| crystal | space group | system | theory | remark | result | lab value |
|---|---|---|---|---|---|---|
| Ag3GaTe4 | I-42m | Se-for-Te substitution, substituted fraction x = 1/16 | HSE | - | density of states within about 0.4 eV of the Fermi level 0.529 states/eV per atom | - |
| Ba3CaRu2O8Cl | C2/m | dopants close together | HSE | - | density of states within about 0.4 eV of the Fermi level 0.345 states/eV per atom | - |
| Sc2AlSi2(100) surface | P4/mbm | thickness t = 19.6 Å | DFT-LDA | - | work function 3.75 eV | - |
| Ag3O | P-31m | - | GGA-PBEsol | - | formation energy -0.05 eV per atom | - |
| SrHfPt | P4/nmm | - | GGA-PBEsol | - | density of states within about 0.4 eV of the Fermi level 0.886 states/eV per atom | - |
| HfAsP | P4/nmm | V substituting for Hf, 1 in 8 | r²SCAN+SOC | doubtful: it includes the strain energy of another functional's geometry | substitution energy 1.87 eV | - |
| Nb6Mo5Al | C2/m | neutral vacant Mo site (site 2 of 3), simulation box of 24 atoms | OFR2 | - | density of states within about 0.4 eV of the Fermi level 0.746 states/eV per atom | - |
| CaZn2Bi2(11-20) surface | P-3m1 | thickness t = 9.1 Å | GGA-PBEsol | - | electron affinity 3.27 eV | - |
| B19 TiPd | Pmma | (100) surface, 9.1 Å film | HSE12s | doubtful: it includes the strain energy of another functional's geometry | surface energy 1.83 J/m² | - |
| RhBiS2 | R-3m | - | optPBE-vdW | - | density of states within about 0.4 eV of the Fermi level 0.276 states/eV per atom | - |
| A15 V3Co | - | Au-for-Co substitution, substituted fraction x = 1/8 | r²SCAN | - | lattice constant a 4.646 Å; mean distance from the doped site to its 12 nearest neighbours 2.671 Å; change in volume per atom 1.979 % | - |
| SnHgS2(11-20) surface | P-3m1 | thickness t = 3.6 Å | HSE | - | computed smallest direct gap 2.524 eV | - |
| CdHgMg4S4Se2 | Pm | - | AK13 | - | computed band gap 2.28 eV | - |
| RbCl2F(010) surface | Cm | thickness t = 9.2 Å | GGA-PBEsol | - | ionization potential 6.27 eV | - |
| Ta6Zn7(10-11) surface | R-3m | thickness t = 12.8 Å | r²SCAN+SOC | - | density of states within about 0.2 eV of the Fermi level 0.666 states/eV per atom | - |
| NbRh2Al | P4/mmm | neutral Rh-on-Al antisite, 32-atom cell | GGA-PBEsol | - | density of states within about 0.4 eV of the Fermi level 0.667 states/eV per atom | - |
| In4Sn4BiSb3 | P-43m | - | PET-OMat-S (machine-learned potential) | - | formation energy 0.14 eV per atom | - |
| AgCu2 | C2/m | Au-for-Ag substitution (13-fold site), substituted fraction x = 1/12 | MACE-MPA-0 (machine-learned potential) | doubtful: it relaxed to a cell whose proportions differ from the given one's by over 8% | substitution energy -0.29 eV | - |
| Rb2NaRhBr6 | P-3m1 | (11-20) surface, 11.0 Å film | GGA-PBEsol | - | ionization potential 5.62 eV | - |
| α-magnesium | - | - | r²SCAN | - | lattice constant a 3.171 Å; lattice constant c 5.148 Å | a = 3.209, c = 5.211 Å (hcp, 298 K) |
| SrAl2Ge2O8(11-20) surface | P-3 | thickness t = 8.0 Å | DFT-LDA | - | ionization potential 5.88 eV | - |
| ZnAlPS | R3m | Ga-for-Zn substitution, substituted fraction x = 1/16 | HSE | doubtful | substitution energy 2.08 eV | - |
| Li3TiCo8Si4 | Pm-3m | - | PET-OMat-S (machine-learned potential) | - | formation energy -0.51 eV per atom | - |
| Sc4AsSe3 | I4/mmm | P-for-As substitution, substituted fraction x = 1/4 | HSE | - | density of states within about 0.4 eV of the Fermi level 0.354 states/eV per atom | - |